{"formula": "FePtPdCu", "sg": "F-43m", "xc": "MACE-MPA-0 (machine-learned potential)", "lowest q = 0 optical phonon frequency ν_opt (minus sign if imaginary) [cm⁻¹]": 125.6}
{"formula": "NiCo2Pd", "sg": "P3m1, #156", "xc": "PET-OMat-S (machine-learned potential)", "lowest q = 0 optical phonon frequency ν_opt (minus sign if imaginary) [cm⁻¹]": 82.86}
{"formula": "YNi2Pb", "sg": "P63/mmc, #194", "xc": "PET-OMat-S (machine-learned potential)", "lowest q = 0 optical phonon frequency ν_opt (minus sign if imaginary) [cm⁻¹]": 72.51}
{"formula": "Cd2SnS2Te", "sg": "I4/mmm, #139", "xc": "PET-MAD-S 1.6 (machine-learned potential)", "lowest q = 0 optical phonon frequency ν_opt (minus sign if imaginary) [cm⁻¹]": -86.95}
{"formula": "MgTiBr6", "sg": "R-3", "xc": "HISS", "lowest q = 0 optical phonon frequency ν_opt (minus sign if imaginary) [cm⁻¹]": 63.66}
{"formula": "C15H10O2", "sg": "P-1", "case": "at 1 GPa", "xc": "r2SCAN+D3(BJ)", "lowest q = 0 optical phonon frequency ν_opt (minus sign if imaginary) [cm⁻¹]": 40.53}
{"formula": "TaVB4", "sg": "Pmma", "xc": "HSE06", "lowest q = 0 optical phonon frequency ν_opt (minus sign if imaginary) [cm⁻¹]": 128.4}
{"formula": "C7H10NO5P", "sg": "P-1, #2", "case": "at 2 GPa", "xc": "r2SCAN+D3(BJ)", "lowest q = 0 optical phonon frequency ν_opt (minus sign if imaginary) [cm⁻¹]": 68.05}
{"formula": "CoFePdNi", "sg": "P2/m, #10", "xc": "r²SCAN", "remark": "doubtful: the cell isn't fully relaxed", "lowest q = 0 optical phonon frequency ν_opt (minus sign if imaginary) [cm⁻¹]": 107.2}
{"formula": "BaSrAs2O6", "sg": "Cm, #8", "xc": "MACE-MPA-0 (machine-learned potential)", "lowest q = 0 optical phonon frequency ν_opt (minus sign if imaginary) [cm⁻¹]": -113.0}
{"formula": "KCs3I4", "sg": "Cmmm", "xc": "r²SCAN", "lowest q = 0 optical phonon frequency ν_opt (minus sign if imaginary) [cm⁻¹]": 20.93}
{"formula": "Cr2AgN", "sg": "Pmmn, #59", "xc": "PET-OMat-S (machine-learned potential)", "remark": "not the ground state", "lowest q = 0 optical phonon frequency ν_opt (minus sign if imaginary) [cm⁻¹]": 87.06}
{"formula": "Nb5W4Co", "sg": "P4/mmm, #123", "xc": "SevenNet-l3i5 (machine-learned potential)", "lowest q = 0 optical phonon frequency ν_opt (minus sign if imaginary) [cm⁻¹]": 41.06}
{"formula": "Cd3ZnSe2Te2", "sg": "R3m", "xc": "PBEsol", "lowest q = 0 optical phonon frequency ν_opt (minus sign if imaginary) [cm⁻¹]": 25.98}
{"formula": "C14H16Ag2N6O8", "sg": "P-1", "xc": "rVV10", "lowest q = 0 optical phonon frequency ν_opt (minus sign if imaginary) [cm⁻¹]": -41.72}
{"formula": "AgHg2AlSe2S2", "sg": "P1, #1", "xc": "PET-OMAD-S (machine-learned potential)", "lowest q = 0 optical phonon frequency ν_opt (minus sign if imaginary) [cm⁻¹]": 19.81}